amorphous In-Ga-Zn-O (In:Ga:Zn = 2:1:2), In atom (bonded to 6 O at 2.09 to 2.40 Å), pristine structure from quench run 3; DFT (r2SCAN) (remark: such values missed their lab check, which had only other elements; a learned potential made the glass; the sign means little, as η is near 1); ¹¹⁵In C_Q 158 MHz; η<sub>Q</sub> 0.94